Calculated properties

Crystal & Space group & Theory & Result \\
\hline
Sr4SnN4 & P-1 & r²SCAN & me* (5° from a*) 0.26 m_e; electron effective mass at 9° from the normal to the ab plane 0.27 m_e; conduction-band effective mass at 4° to the b direction 0.31 m_e \\
V2OF5 & P1 & r2SCAN+U & me* at 10° from a 23 m_e \\
MgHgZn2S4 & I-42m & r²SCAN & electron mass m* in the basal (ab) plane 0.22 m_e; electron mass parallel to the c-axis 0.23 m_e \\
Ca3MgSn2 & Ibam & r²SCAN & electron mass parallel to the c-axis 0.30 m_e; effective electron mass in the a direction 0.40 m_e; electron effective mass along b 0.63 m_e \\
LaAg2SbSe4 & Imma & r2SCAN+rVV10 & electron effective mass along b 0.21 m_e; electron mass parallel to the c-axis 0.24 m_e; effective electron mass in the a direction 0.26 m_e \\
BaAgAlF6 & P312 & r²SCAN & electron mass m* in the basal (ab) plane 0.60 m_e; electron mass parallel to the c-axis 0.70 m_e \\
C20H10F8O4 & P-1 & r2SCAN+rVV10 & me* (6° from a*) 1.8 m_e; conduction-band effective mass at 2° to the b direction 8.8 m_e \\
titanium triselenide (TiSe3) & P21/m & r2SCAN+rVV10 & me* at 2° from a 0.19 m_e; electron effective mass at 2° from the normal to the ab plane 2.2 m_e; electron effective mass along b 2.7 m_e \\
Cs3Rb2CuSb2 & R-3m & r2SCAN+rVV10 & electron mass m* in the basal (ab) plane 0.24 m_e; electron mass parallel to the c-axis 0.25 m_e \\
Al5O3N3 & Pmm2 & r²SCAN & electron mass parallel to the c-axis 0.43 m_e; effective electron mass in the a direction 0.46 m_e; electron effective mass along b 0.87 m_e \\
Rb2ThUN4 & P2/m & r²SCAN & electron effective mass along b 3.5 m_e; electron effective mass at 5° from the c axis 3.8 m_e; me* (5° from a*) 32 m_e \\
Th2Se5 & Pbcn & r²SCAN & effective electron mass in the a direction 0.16 m_e; electron mass parallel to the c-axis 0.16 m_e; electron effective mass along b 4.0 m_e \\
Ag2MgGeTe4 & I-42m & r2SCAN+rVV10 & electron mass m* in the basal (ab) plane 0.12 m_e; electron mass parallel to the c-axis 0.15 m_e \\
Tl2MgHfO6 & R3 & r²SCAN & electron mass m* in the basal (ab) plane 0.31 m_e; electron mass parallel to the c-axis 0.37 m_e \\
Sr2NpPuO6 & P21/c & r²SCAN & electron effective mass at 8° from the c axis 5.9 m_e; electron effective mass along b 6.9 m_e; me* (8° from a*) 30 m_e \\
TlCu2Br3 & Cmcm & r2SCAN+rVV10 & effective electron mass in the a direction 0.51 m_e; electron mass parallel to the c-axis 0.56 m_e; electron effective mass along b 0.75 m_e \\
BaYFe2O5 & Pmma & r2SCAN+U & electron mass parallel to the c-axis 0.69 m_e; effective electron mass in the a direction 1.4 m_e; electron effective mass along b 2.8 m_e \\
Mg2ScMoO6 & P1 & r2SCAN+U & electron mass parallel to the c-axis 2.2 m_e; effective mass mn* for electrons 2° away from [1−10] 14 m_e; effective mass mn* for electrons 6° away from [11−1] 41 m_e \\
SnVI4 & C2/m & r2SCAN+U+rVV10 & effective mass mn* for electrons 6° away from [10−1] 0.93 m_e; electron effective mass along b 1.8 m_e; electron effective mass at 26° from the normal to the ab plane 2.6 m_e \\
BaAgTaS4 & P21/m & r2SCAN+rVV10 & electron effective mass along b 1.7 m_e; effective mass mn* for electrons 3° away from [101] 2.1 m_e; me* at 22° from a 4.0 m_e \\
CsAgBr2 & Cmcm & r2SCAN+rVV10 & effective electron mass in the a direction 0.32 m_e; electron effective mass along b 0.35 m_e; electron mass parallel to the c-axis 0.36 m_e \\
BaAg2F6 & C2/c & r²SCAN & electron effective mass at 25° from the normal to the ab plane 16 m_e \\
C2H8Br3CuNO & P-1 & r2SCAN+rVV10 & electron effective mass at 18° from the c axis 19 m_e; me* (28° from a*) 49 m_e \\
CaAl2Si2-type BaCd2As2 & P-3m1 & r2SCAN+rVV10 & electron mass m* in the basal (ab) plane 0.094 m_e; electron mass parallel to the c-axis 4.0 m_e \\
C9H5ClN2OS & P-1 & r2SCAN+rVV10 & effective mass mn* for electrons 12° away from [1−11] 4.0 m_e; me* (24° from a*) 4.4 m_e; effective mass mn* for electrons 8° away from [011] 11 m_e \\
CaHfGe2O7 & C2 & r²SCAN & electron effective mass at 22° from the c axis 0.42 m_e; effective mass mn* for electrons 5° away from [101] 0.48 m_e; electron effective mass along b 0.52 m_e \\
CdSe6Br2 & C2/m & r2SCAN+rVV10 & electron effective mass along b 0.41 m_e; effective mass mn* for electrons 11° away from [10−1] 0.52 m_e; effective mass mn* for electrons 31° away from [101] 3.2 m_e \\
AgMg2AlTe4 & I-42m & r2SCAN+rVV10 & electron mass m* in the basal (ab) plane 0.18 m_e; electron mass parallel to the c-axis 0.20 m_e \\
Cu3Al2(SeO3)6 & P21/c & r²SCAN & electron mass parallel to the c-axis 30 m_e; electron effective mass along b 35 m_e \\
PaBr4 & I41/amd & r2SCAN+rVV10 & electron mass m* in the basal (ab) plane 11 m_e; electron mass parallel to the c-axis 35 m_e \\
Sr5Nb4O15 & P-3m1 & r²SCAN & electron mass m* in the basal (ab) plane 0.96 m_e; electron mass parallel to the c-axis 7.1 m_e \\
cupric oxide (CuO) & P42/mmc & r²SCAN & electron mass m* in the basal (ab) plane 1.4 m_e; electron mass parallel to the c-axis 1.4 m_e \\